* rhombohedral MgCr5Te6Se2 in R3m: DFT-r2SCAN magnetization M 1.14 μB/atom
* PtNi12Sb3 in P4/mmm, Zn substituting for Ni (site 5 of 5), 4.17% Zn: DFT-r2SCAN density of states N(E) averaged over approximately EF ± 0.4 eV 1.059 states/eV per atom
* tetragonal Ag2ZnGeTe4 in I-42m, substitutional I impurity at the Te site, sublattice concentration 1/16: DFT-r2SCAN energy of substitution 0.06 eV
* hexagonal LaHBr2 in P63/mmc, ultrathin sheet, 2 ML: vdW-DF2 valence band maximum below the vacuum level 7.35 eV
* Pb2PdCl6 in P21/c, (001) surface, 16.1 Å film: BEEF-vdW (remark: doubtful: it includes the strain energy of another functional's geometry) specific surface energy 0.20 J/m2
* orthorhombic Zr2ZnAl in Amm2: DFT-PBEsol vt (polycrystal) 3.148 km/s, θD^el 392.2 K
* tetragonal Hf5Cu3 in P4/mmm, neutral N in an interstitial position, 32 atoms per supercell: N12 density of states N(E) averaged over approximately EF ± 0.4 eV 0.785 states/eV per atom
* tetragonal Nb2Pd9Sb in P4/mmm, neutral C in an interstitial position, 24 atoms per supercell: DFT-PBEsol density of states N(E) averaged over approximately EF ± 0.4 eV 0.654 states/eV per atom
* tetragonal ordered Cs0.2Rb0.8Br in I4/mmm: r2SCAN+D3(BJ) theoretical band gap 4.92 eV
* cubic NbRh3 in Pm-3m: TPSS density of states N(E) averaged over approximately EF ± 0.4 eV 0.613 states/eV per atom
* triclinic MnVP2O8F2 in P-1, neutral O interstitial, 28 atoms per supercell: DFT-HSE06 maximum host-atom displacement 0.501 Å
* HfTa2WC4 in R3m: DFT-r2SCAN E_form -0.64 eV/atom
* orthorhombic Co4BC in Fdd2: MACE-MPA-0 (machine-learned potential) (remark: doubtful: it relaxed to a cell whose proportions differ from the given one's by over 8%) E_form 0.03 eV/atom
* tetragonal Ca2AgAl7 in P4mm, substitutional Li impurity at the Ag site, sublattice concentration 1/4: DFT-r2SCAN lattice constant a 4.202 Å, length of lattice vector c 11.66 Å, mean dopant–neighbour distance over the 5 closest atoms 2.635 Å, change in average atomic volume -0.011 %
* (101) tetragonal TiW2 surface in I4/mmm, 11.9 Å thick: DFT-r2SCAN average nearest-neighbour interatomic distance 2.640 Å, film thickness (nucleus to nucleus) 10.54 Å, shortest nearest-neighbor distance 2.481 Å
* rhombohedral Tl2ZrBr6 in R-3, substitutional Cd impurity at the Tl site, sublattice concentration 1/8: DFT (LDA) theoretical largest energy gap near the Fermi level 1.694 eV, theoretical energy of the lowest unoccupied state relative to the highest occupied state 0.119 eV
* IrAgCu2Al4 in P3m1, neutral Al-on-Cu antisite (13-fold site), 32-atom cell, from the pure elements: PET-OMAD-S (machine-learned potential) defect formation energy 0.28 eV
* monoclinic Hg3Mg6Se4S2Te3 in Cm: DFT-r2SCAN electron effective mass 0.13 m0
* (11-20) rhombohedral BiInO3 surface in R3c, 11.7 Å thick: DFT-r2SCAN electron affinity (EA) 3.44 eV
* (10-10) hexagonal Ca3PdAl3Ge2 surface in P-62m, 12.0 Å thick: WC (remark: doubtful: it includes the strain energy of another functional's geometry) specific surface energy 1.18 J/m2
* (100) tetragonal AgAl3 surface in P4/nmm, 7.2 Å thick: DFT-PBEsol (remark: doubtful) density of states N(E) averaged over approximately EF ± 0.2 eV 0.458 states/eV per atom
* TiAu4 in C2/m, Li substituting for Ti, 1 in 6: MACE-MPA-0 (machine-learned potential) energy of substitution -0.05 eV
* rhombohedral Mn3Fe3Co in R3m: DFT-PBEsol (remark: not the ground state) density of states N(E) averaged over approximately EF ± 0.2 eV 1.502 states/eV per atom, spin polarization ratio near the Fermi energy -4.36 %, largest on-site spin moment 0.790 Bohr magnetons
* hexagonal TaSn2 in P6422: PET-MAD-S 1.6 (machine-learned potential) E_form 0.11 eV/atom